1. trigonal FeCo$_{9}$Ni$_{2}$ intermetallic (P3m1): r²SCAN elastic tensor component C$_{44}$ -75.09 GPa, highest spin magnetic moment among all atomic sites 2.760 μ_B
2. rhombohedral Sr$_{2}$AuAl intermetallic (R3m): MACE-MPA-0 (machine-learned potential) (remark: without LO-TO splitting) highest-frequency Γ mode without LO–TO splitting 233 cm⁻¹
3. orthorhombic CoPt$_{3}$Ni$_{4}$ intermetallic (Imm2): PBEsol+DMFT maximum PM-phase persistent d-shell moment 1.434 μ_B, largest instantaneous d-electron local moment 1.833 μ_B, m*/m$_{band}$ 2.367
4. orthorhombic Mg$_{3}$Pt$_{3}$Cu$_{2}$ intermetallic (Immm): PET-OMat-S (machine-learned potential) modulus of rigidity (Hill average) 42.02 GPa, Young's modulus E in the Hill approximation 113.2 GPa, ν$_{VRH}$ 0.346, isotropic aggregate V$_{P}$ 4.066 km s⁻¹, transverse wave speed c$_{T}$ in a polycrystalline solid 1.971 km s⁻¹, Debye temperature from elastic constants 267.0 K